β-MoGe2 (I4/mmm) by r²SCAN → lattice constant a 3.319 Å, lattice constant c 8.190 Å, density 8.877 g/cm³, mean distance to the nearest neighbour 2.663 Å [measured: a = 3.313, c = 8.195 Å (β, X-ray diffraction), density 8.91 g/cm³ (β, MoSi2 type, X-ray)]
GaAl3P3Sb (Cm) by HSE06 → lattice constant a 14.80 Å, lattice constant b 3.984 Å, lattice constant c 6.893 Å, density 3.371 g/cm³, mean distance to the nearest neighbour 2.408 Å, β of the conventional cell 117.7 °
Cs2SrCdCl6 (Fm-3m) by r²SCAN → lattice constant a 10.91 Å, density 3.471 g/cm³, mean distance to the nearest neighbour 2.890 Å, shortest distance from Cs to its first shell of neighbours 3.859 Å, longest distance from Cs to its first shell of neighbours 3.859 Å
Sn7Ge3PbSi (P3m1), at 1.5 GPa by r²SCAN → lattice constant a 4.408 Å, lattice constant c 21.61 Å, density 5.864 g/cm³, mean distance to the nearest neighbour 2.654 Å, shortest distance from Sn to its first shell of neighbours 2.630 Å, longest distance from Sn to its first shell of neighbours 2.819 Å